When LaMnTe4 (P4/nmm) is calculated with r²SCAN+rVV10, the contrast of the reflectance between polarisations at 633 nm is 21 points.

We ran Boltzmann transport at a constant relaxation time (r²SCAN's bands fitted to HSE06's, with spin-orbit coupling) on CdAs2 (#98) (temperature: 900, bands: hse06) and found that its Seebeck coefficient without doping at 900 K is -303 μV/K.

We ran r²SCAN's bands fitted to HSE06's (with spin-orbit coupling) on Sr2CuBi (Fm-3m) (temperature: 300, bands: hse06, carriers: electrons, doping: 19) and found that its band gap of the bands used, in HSE06 with spin-orbit coupling is 0.22 eV.

We ran r²SCAN on Ba2La2Nd2Mg3HfTa2O18 (P-1) and found that its volume is 13.0 Å³ per atom.